DFT results

r2SCAN+SOC predicts that the hexagonal LaRhGa(10-10) surface [P-62m, No. 189] (film 6.1 angstroms in thickness) has a workfunction of 2.60 eV.